Simulation summary

HSE06+D3(BJ) gives SbPS3 (Pmn21) (remark: doubtful: it includes the strain energy of another functional's geometry) an energy of mixing from Sb2S3 and P2S3 in the Pnma structure of 48.54 meV/atom.
r2SCAN+D3(BJ) predicts that Sb7PS12 (#6) (remark: doubtful: the cell and its end members may not have kept one structure) has an energy of mixing from Sb2S3 and P2S3 in the Pnma structure of 16.49 meV/atom.